DFT results

## Li2TlReCl8 (space group P-1)
r²SCAN+rVV10 shifted to the HSE06 gap results
RI (long-wavelength limit): 2.32
high-frequency dielectric constant: 5.37
optical anisotropy Δn in the long-wavelength limit: 0.838
birefringence value (Δn) at λ = 589 nm: 0.144
threshold energy for direct absorption of 1 per micrometer: 1.41 eV
theoretical absorption onset relative to the band gap: 0.64 eV

## Cs₂F₁₂KPd₃ (space group C2)
DFT-HSE06 results
max. abs. magnetic moment per Pd atom (within atomic spheres): 0.62 μ_B
max. abs. magnetic moment per F atom (within atomic spheres): 0.12 μ_B

## Br₄CsInMn (space group P2₁/m)
r²SCAN+U+rVV10 results
hole mass 2° off the a-axis: 0.45 m₀
hole effective mass at 2° from the normal to the ab plane: 2.1 m₀
hole effective mass along the b axis: 7.8 m₀

## wurtzite-kesterite Ag₂S₄SiZn
DFT-r2SCAN results
density of states effective mass for electrons: 0.23 m₀
effective density of states in the conduction band at room temperature: 2.8e+18 per cm³
energy separation between the two lowest conduction bands: 1.00 eV
mh*: 1.2 m₀
valence-band density-of-states effective mass: 1.1 m₀
effective density of states in the valence band at room temperature: 2.8e+19 per cm³